Calculated properties

scalar-relativistic r²SCAN run on pair of neutral O and Zn atoms in vacuum, lowest-energy electronic solution found, interaction potential in units of the bare nucleus–nucleus Coulomb energy (remark: not checked against measurements) finished: Coulomb screening function at an internuclear distance of 0.9 Å = 0.0131, Coulomb screening function at an internuclear distance of 1 Å = 0.00835, Coulomb screening function at an internuclear distance of 1.1 Å = 0.00497, Coulomb screening function at an internuclear distance of 1.2 Å = 0.00264, Coulomb screening function at an internuclear distance of 1.3 Å = 0.00110, Coulomb screening function at an internuclear distance of 1.4 Å = 0.000132
scalar-relativistic r²SCAN run on pair of neutral Na and Ni atoms in vacuum, lowest-energy electronic solution found, interaction potential in units of the bare nucleus–nucleus Coulomb energy (remark: not checked against measurements) finished: Coulomb screening function at an internuclear distance of 0.45 Å = 0.0834, Coulomb screening function at an internuclear distance of 0.5 Å = 0.0675, Coulomb screening function at an internuclear distance of 0.6 Å = 0.0460, Coulomb screening function at an internuclear distance of 0.7 Å = 0.0325, Coulomb screening function at an internuclear distance of 0.8 Å = 0.0230, Coulomb screening function at an internuclear distance of 0.9 Å = 0.0158